When Zr<sub>2</sub>STe<sub>2</sub>Se [#8] is calculated with HSE06+D3(BJ) (remark: doubtful: it includes the strain energy of another functional's geometry), the energy relative to the composition-weighted average of Zr<sub>2</sub>SSe<sub>3</sub> and Zr<sub>2</sub>STe<sub>3</sub> in their Cm forms is -1.782 meV/atom.